Task: estimate the the RPA on the rivals' mixture (on r²SCAN's orbitals) result for MgBe13 (Fm-3c).
Answer: energy above the mixture of competing phases (RPA) -3 meV per atom

Task: estimate the the RPA on the rivals' mixture (on r²SCAN's orbitals) result for Hg₃BeS₄ (mercury beryllium sulfide) (I4̄2m).
Answer: energy above the mixture of competing phases (RPA) 50 meV per atom

Task: estimate the the RPA on the rivals' mixture (on r²SCAN's orbitals) result for Hf4ZrN5 (I4/m).
Answer: energy above the mixture of competing phases (RPA) 40 meV per atom

Task: estimate the the RPA on the rivals' mixture (on r²SCAN's orbitals) result for Mg₂CdO₃ (magnesium cadmium oxide) (P3̄m1).
Answer: energy above the mixture of competing phases (RPA) 60 meV per atom

Task: estimate the the RPA on the rivals' mixture (on r²SCAN's orbitals) result for CuBSeS (Cc).
Answer: energy above the mixture of competing phases (RPA) -11 meV per atom